Calculated properties

When the Ta3Li2N5(001) surface (space group #12) (9.6 Å thick film) is calculated with r2SCAN+D3(BJ) (remark: doubtful: the cell's symmetry or starting geometry may have kept it from a lower structure), the surface energy is 2.48 J/m2.

When the Al3RhRu2(10-10) surface (space group #164) (10.9 Å thick film) is calculated with WC (remark: doubtful: it includes the strain energy of another functional's geometry), the surface energy is 3.00 J/m2.

We ran LDA on the ZnNaK2F6(110) surface (space group #225) (8.8 Å thick film) and found that its surface energy is 0.57 J/m2.

When the AuCs2Br7(100) surface (space group #139) (15.9 Å thick film) is calculated with PBEsol, the surface energy is 0.10 J/m2.

We ran PBEsol on the In2Ir3V(110) surface (space group #123) (6.2 Å thick film) and found that its surface energy is 1.94 J/m2.

We ran LDA on the Ni2Nb2GeSi(010) surface (space group #26) (14.2 Å thick film) (remark: doubtful: it includes the strain energy of another functional's geometry) and found that its surface energy is 2.71 J/m2.

When the PdBaAs(11-20) surface (space group #187) (4.3 Å thick film) is calculated with PBEsol+SOC, the surface energy is 0.86 J/m2.

When the Ru2Cr(100) surface (space group #62) (5.1 Å thick film) is calculated with LDA (remark: doubtful: it includes the strain energy of another functional's geometry), the surface energy is 3.46 J/m2.

We ran PBEsol on the Al2Ni2Co(001) surface (space group #139) (21.5 Å thick film) and found that its surface energy is 2.55 J/m2.

We ran SOGGA on the Ni2Sc2Si(100) surface (space group #71) (7.8 Å thick film) (remark: doubtful: it includes the strain energy of another functional's geometry) and found that its surface energy is 2.00 J/m2.

When the (100) surface of NbV6Mo2 (space group C2/m) (9.1 Å film) is calculated with PBEsol, the surface energy is 3.04 J/m2.

We ran PBEsol on the scheelite-type VScO4(001) surface (space group #88) (10.5 Å thick film) and found that its surface energy is 0.62 J/m2.

We ran HISS on the AlIn2Sb3(100) surface (space group #36) (8.9 Å thick film) (remark: doubtful: it includes the strain energy of another functional's geometry) and found that its surface energy is 0.37 J/m2.

When the Al2Co3Mo(110) surface (space group #123) (9.7 Å thick film) is calculated with r2SCAN-L (remark: doubtful: it includes the strain energy of another functional's geometry), the surface energy is 2.50 J/m2.

When the CuY2Se(100) surface (space group #63) (11.6 Å thick film) is calculated with PET-OMAD-S (machine-learned potential), the surface energy is 1.12 J/m2.

When the (001) surface of Ti3W (space group Cmcm) (6.6 Å film) is calculated with HSE12s (remark: doubtful: it includes the strain energy of another functional's geometry), the surface energy is 2.34 J/m2.